Simulation summary

Calculations on ordered Ta₀.₅Nb₀.₅P [C2, monoclinic] with SCAN (remark: doubtful: it includes the strain energy of another functional's geometry) yield an E_form of -1.02 eV per atom.